Calculated properties

crystal  space group  theory  bulk elastic modulus [GPa]
AgAlSe₄Si  I-4  MACE-MPA-0 (machine-learned potential)  32
strontium palladium selenide (Sr₂PdSe)  R-3m  PBEsol  42
Sr₃CaRh₆Zn₂ intermetallic  R3m  PET-OMat-S (machine-learned potential)  89
Ni10SnSi  C2/m  PBEsol  216